Simulation summary

According to r2SCAN on HSE06 geometries, strontium incorporated on the aluminum sublattice in w-AlN (charge +1, spin 1, about Cs symmetry, nucleus: Al with 4 N at 1.85 to 1.90 Å, 1.9 Å from the atom with the most spin, mean of 4 alike) (remark: the isotropic part lacks core polarization) has an isotropic hyperfine parameter a for ²⁷Al of -12.4 MHz and a ²⁷Al dipolar hyperfine coupling b (A∥ = a_iso + 2b) of 0.26 MHz.

According to r2SCAN on HSE06 geometries, a hafnium–lanthanum defect pair (Hf(Al)–La(Al)) in corundum (Al2O3) (charge 0, spin 1/2, about C3 symmetry, nucleus: Al with 6 O at 1.84 to 2.01 Å, 3.57 Å from the atom with the most spin, mean of 3 alike) (remark: the isotropic part lacks core polarization) has an isotropic hyperfine parameter a for ²⁷Al of 2.54 MHz and a ²⁷Al dipolar hyperfine coupling b (A∥ = a_iso + 2b) of 0.47 MHz.